Computed values

According to r2SCAN, wurtzite BN (-2.4% [1-100] uniaxial strain) has a mean transverse strain ε_trans of 0.237 %.
At the HSE06 level, BeCdSi2As4 (space group I-4) (-0.75% uniaxial strain along [001]) shows a mean transverse strain ε_trans of 0.241 %.
According to r²SCAN+D3(BJ), Pt3Se4Te2 (space group P3m1, trigonal) (+0.8% [11-20] uniaxial strain) has a mean transverse strain ε_trans of -0.355 %.
According to HSE06, beta-cristobalite-type GeO2 (space group I-42d, tetragonal) (+1.2% [001] uniaxial strain) has a mean transverse strain ε_trans of -0.541 %.
According to r²SCAN+D3(BJ), Mg3AlGaSe6 (space group R3m, rhombohedral) (+1.5% [1-100] uniaxial strain) has a mean transverse strain ε_trans of -0.488 %.
According to r2SCAN, hcp Ru (+1.5% [0001] uniaxial strain) has a mean transverse strain ε_trans of -0.325 %.
According to r2SCAN, Hg2GeSiAs4 (space group I-4, tetragonal) (-2% [001] uniaxial strain) has a mean transverse strain ε_trans of 0.726 %.
At the HSE06 level, K2TlVSe4 (space group I-42m, tetragonal) (-1% [001] uniaxial strain) shows a mean transverse strain ε_trans of 0.159 %.
At the r2SCAN level, AlB2-type ZrB2 (space group P6/mmm) (-2.4% uniaxial strain along [1-100]) shows a mean transverse strain ε_trans of 0.367 %.
According to PBEsol, Gd3ZrO (space group P-4m2) (-1.5% uniaxial strain along [001]) has a mean transverse strain ε_trans of 0.517 %.
At the HSE06 level, Na4RaP2 (space group R-3m, rhombohedral) (-2% [1-100] uniaxial strain) shows a mean transverse strain ε_trans of 0.503 %.
At the r²SCAN+D3(BJ) level, ZrTi3Te8 (space group R-3m) (-0.5% uniaxial strain along [1-100]) shows a mean transverse strain ε_trans of 0.114 %.
According to r2SCAN, BaZnO2 (space group P3121, trigonal) (-1.2% [0001] uniaxial strain) has a mean transverse strain ε_trans of 0.386 %.
According to r²SCAN+D3(BJ), Sn3Se4Te2 (space group P-3m1, trigonal) (+1.6% [11-20] uniaxial strain) has a mean transverse strain ε_trans of -0.523 %.
According to r2SCAN, Hg2Mg4SeTe5 (space group P3m1) (+1.6% uniaxial strain along [11-20]) has a mean transverse strain ε_trans of -0.558 %.
According to r2SCAN, LaScIn2O6 (space group R-3, rhombohedral) (-1.6% [11-20] uniaxial strain) has a mean transverse strain ε_trans of 0.488 %.
At the r2SCAN level, Zr6WPt (space group I4/mmm, tetragonal) (-2.4% [110] uniaxial strain) shows a mean transverse strain ε_trans of 0.845 %.
According to r2SCAN, Ti4TaCo3 (space group P4/mmm, tetragonal) (+1.6% [110] uniaxial strain) has a mean transverse strain ε_trans of -0.581 %.
According to r2SCAN, Al3PSb2 (space group P3m1) (+1.6% uniaxial strain along [0001]) has a mean transverse strain ε_trans of -0.327 %.
According to HSE06, Mg3Cd3Se5Te (space group P3m1, trigonal) (-2.4% [0001] uniaxial strain) has a mean transverse strain ε_trans of 0.738 %.
At the r2SCAN level, Ba3Lu4O9 (space group R3, rhombohedral) (+1.5% [1-100] uniaxial strain) shows a mean transverse strain ε_trans of -0.404 %.
At the r2SCAN level, TaIrRhZn (space group I-4m2, tetragonal) (+1.5% [001] uniaxial strain) shows a mean transverse strain ε_trans of -0.603 %.
At the HSE06 level, LiSr2AgO4 (space group P4/mmm, tetragonal) (-1.5% [001] uniaxial strain) shows a mean transverse strain ε_trans of 0.163 %.
At the r2SCAN level, Ge3C (space group R3m, rhombohedral) (-2.25% [11-20] uniaxial strain) shows a mean transverse strain ε_trans of 0.511 %.
At the PBEsol level, AuGaTe2 (space group I-42d, tetragonal) (+2.4% [110] uniaxial strain) shows a mean transverse strain ε_trans of -0.796 %.
According to r2SCAN, NiAs-type BaO (space group P63/mmc) (-1.2% uniaxial strain along [1-100]) has a mean transverse strain ε_trans of 0.392 %.
At the r2SCAN level, hexagonal La2O3 (space group P-3m1, trigonal) (-1.5% [11-20] uniaxial strain) shows a mean transverse strain ε_trans of 0.681 %.
According to HSE06, AuIrS2 (space group R-3m, rhombohedral) (+1% [0001] uniaxial strain) has a mean transverse strain ε_trans of -0.366 %.
According to r2SCAN, Ir6SiGe (space group I-42m) (+2.25% uniaxial strain along [001]) has a mean transverse strain ε_trans of -0.693 %.
According to r2SCAN, Ga3AlP2Sb2 (space group R3m) (+1.2% uniaxial strain along [11-20]) has a mean transverse strain ε_trans of -0.317 %.
At the r2SCAN level, wurtzite BP (+1% [11-20] uniaxial strain) shows a mean transverse strain ε_trans of -0.082 %.
According to r2SCAN, ordered PbS0.6Se0.4 (space group R-3m, rhombohedral) (-4.5% [0001] uniaxial strain) has a mean transverse strain ε_trans of 1.594 %.